DFT results

DFT (r2SCAN) gives C1 Mn2 (I4/mcm) a volume of 9 Å³/atom.